First-principles data

reaction MoCp(CO)2(NO)* + O* → Mo(CO)2(NO)* + cyclo[CH(O)CHCHCHCH]* on Mo(321) by r2SCAN+rVV10//rev-vdW-DF2 (remark: the same calculation in rev-vdW-DF2 missed its lab check; only an estimate, as no saddle converged) => transition-state energy relative to the separately adsorbed reactants 6.69 eV
V_O with NH added, near the amorphous Al₂O₃/amorphous InGaZn₄O₇ interface, 0.2 Å into the a-Al₂O₃ from interface 1 by DFT (r2SCAN) (remark: one site in one model; shallow levels aren't counted; the passivant doesn't stay bonded at the defect) => lowest-formation-energy charge state with the Fermi level at the valence band edge of amorphous InGaZn₄O₇ 1 e, charge state of lowest formation energy at the conduction band minimum of amorphous InGaZn₄O₇ 0.00 e